We ran r2SCAN+SOC on electrons in Na5MoO4N [Cmcm] and found that its peak τ-scaled power factor σS²/τ at 300 K is 7.2 ×10¹⁰ W/(m K² s), its peak τ-scaled power factor σS²/τ at 600 K is 8.6 ×10¹⁰ W/(m K² s) and its peak τ-scaled power factor σS²/τ at 900 K is 7.4 ×10¹⁰ W/(m K² s).

We ran HSE06+SOC on electrons in the conduction band of ordered Mg0.5Cd0.25Zn0.25Se [I-42m] and found that its peak τ-scaled power factor σS²/τ at 300 K is 1.7 ×10¹⁰ W/(m K² s), its peak τ-scaled power factor σS²/τ at 600 K is 4.6 ×10¹⁰ W/(m K² s) and its peak τ-scaled power factor σS²/τ at 900 K is 8.2 ×10¹⁰ W/(m K² s).

We ran r2SCAN+SOC on p-type conduction in ordered In0.5Al0.5Sb [P-4m2] (remark: The undoped crystal's own electrons and holes change the coefficient by 10 μV/K or more up to 10¹⁸ per cm³ at 900 K, and the second set's often at heavier doping and lower temperature too. Those values hang on the gap, and on giving electrons and holes the same relaxation time. r2SCAN usually makes a gap too narrow. HSE06 gives these bands a gap of 1.02 eV) and found that its peak τ-scaled power factor σS²/τ at 300 K is 4.9 ×10¹⁰ W/(m K² s), its peak τ-scaled power factor σS²/τ at 600 K is 16 ×10¹⁰ W/(m K² s) and its peak τ-scaled power factor σS²/τ at 900 K is 34 ×10¹⁰ W/(m K² s).

When electrons in the conduction band of Ge1 S1 Se1 [P2_1/c] is calculated with HSE06+SOC, the peak τ-scaled power factor σS²/τ at 300 K is 6.8 ×10¹⁰ W/(m K² s), the peak τ-scaled power factor σS²/τ at 600 K is 19 ×10¹⁰ W/(m K² s) and the peak τ-scaled power factor σS²/τ at 900 K is 31 ×10¹⁰ W/(m K² s).

We ran r2SCAN+SOC on electrons in the conduction band of Ag1 F6 Mg1 Rh1 [P-31c] (remark: The electrons are so heavy that they may hop rather than move in bands, which the calculation assumes) and found that its peak τ-scaled power factor σS²/τ at 300 K is 14 ×10¹⁰ W/(m K² s), its peak τ-scaled power factor σS²/τ at 600 K is 17 ×10¹⁰ W/(m K² s) and its peak τ-scaled power factor σS²/τ at 900 K is 15 ×10¹⁰ W/(m K² s).

We ran r2SCAN+SOC on holes in PdSeO4 [C2/c] (remark: The undoped crystal's own electrons and holes change the coefficient by 10 μV/K or more up to 10¹⁸ per cm³ at 900 K, and the second set's often at heavier doping and lower temperature too. Those values hang on the gap, and on giving electrons and holes the same relaxation time. r2SCAN usually makes a gap too narrow. HSE06 gives these bands a gap of 3.26 eV; The holes are so heavy that they may hop rather than move in bands, which the calculation assumes) and found that its peak τ-scaled power factor σS²/τ at 300 K is 14 ×10¹⁰ W/(m K² s), its peak τ-scaled power factor σS²/τ at 600 K is 15 ×10¹⁰ W/(m K² s) and its peak τ-scaled power factor σS²/τ at 900 K is 13 ×10¹⁰ W/(m K² s).

We ran HSE06+SOC on p-type conduction in O4 Pd3 Tl1 [Fm-3m] and found that its peak τ-scaled power factor σS²/τ at 300 K is 9.6 ×10¹⁰ W/(m K² s), its peak τ-scaled power factor σS²/τ at 600 K is 21 ×10¹⁰ W/(m K² s) and its peak τ-scaled power factor σS²/τ at 900 K is 27 ×10¹⁰ W/(m K² s).

When electrons in the conduction band of Ba2 Ga1 H1 O14 P4 [P-1] is calculated with HSE06+SOC, the peak τ-scaled power factor σS²/τ at 300 K is 2.9 ×10¹⁰ W/(m K² s), the peak τ-scaled power factor σS²/τ at 600 K is 7.8 ×10¹⁰ W/(m K² s) and the peak τ-scaled power factor σS²/τ at 900 K is 13 ×10¹⁰ W/(m K² s).